r2SCAN run on (102) chalcopyrite ZnGeN2 surface finished: surface formation energy = 2.0 J/m2
derived from AMSET without the carriers' screening of phonons (r²SCAN's bands fitted to HSE06's, with spin-orbit coupling), and from the phonons' Boltzmann equation (r²SCAN+rVV10) run on lead hafnium selenide PbHfSe3 (space group #62), temperature: 300 finished: figure of merit zT at 600 K and optimal electron doping, with κ_l scaled from its 300 K value = 0.87
r2SCAN run on Ti7Si4N13 (space group #166) finished: mean atomic volume = 10 A^3/atom
r²SCAN with spin-orbit coupling run on PbPdO2 (space group Imma) finished: signed inversion gap at the r2SCAN level (positive if normal, negative if inverted) = 0.73 eV
r2SCAN run on monoclinic Lu2O3 (space group C2/m), (401) surface finished: surface formation energy = 1.2 J/m2
strained cells' stresses (r²SCAN) run on barium zinc nitride Ba2ZnN2 (space group #139), temperature: 600, bands: hse06, carriers: holes, doping: 19 finished: longitudinal elastic modulus (AMSET input) = 91 GPa
HSE06 run on ZnSiSbAs (space group #9) finished: total magnetic moment per atom = 0.0 μB per atom
HSE06 run on magnesium aluminum iridium sulfide MgAlIrS4 (space group #74) finished: calculated VBM–CBM gap = 2.5 eV
r2SCAN run on zinc oxide ZnO, temperature: 300, grain: 20 finished: maximum directional lattice thermal conductivity at room temperature from the Boltzmann transport equation with r2SCAN = 52.92 W/m-K, isotopically pure average lattice thermal conductivity at room temperature (r2SCAN, BTE) = 53.01 W/m-K, four-phonon contribution to the total scattering rate of heat-carrying phonons at room temperature (BTE, r2SCAN) = 15.0 %, cutoff MFP giving half of the total lattice thermal conductivity at room temperature by the BTE with the r2SCAN meta-GGA = 118.5 nm, κ_lat along the a axis at room temperature from the phonon Boltzmann equation in r2SCAN = 45.36 W/m-K, BTE-calculated b-direction phonon thermal conductivity κ_ph at room temperature in r2SCAN = 45.36 W/m-K [observed: thermal conductivity 60 W/(m K) (wurtzite, in the basal plane)]
r²SCAN+rVV10 run on Cs2TlInAs2 (space group Ibam) finished: ΔH_f = -0.5 eV/atom
r2SCAN run on Na8Li(CN2)3(N3)3 (space group #221) finished: total magnetic moment per atom = 0.0 μB per atom
r²SCAN+rVV10 run on H12B3P2N (space group #38) finished: mass per unit volume = 1.26 g/cm^3, ΔE vs. competing phases = 35 meV atom⁻¹, energy of cohesion = 3.50 eV/atom
r2SCAN run on ScHf7Os8 intermetallic (space group #139) finished: total magnetic moment per atom = 0.0 μB per atom
r2SCAN run on GeSi2 (space group #119) finished: clamped-ion permittivity ε_∞ computed with the r2SCAN functional = 12.46
r²SCANh run on copper tungsten sulfide Cu2WS4 (space group #112) finished: calculated lowest direct bandgap = 2.35 eV, mass per unit volume = 4.56 g/cm^3, ΔE vs. competing phases = 2 meV atom⁻¹
r²SCAN+rVV10 run on (100) SrThAsP surface (space group #216) finished: surface formation energy = 0.8 J/m2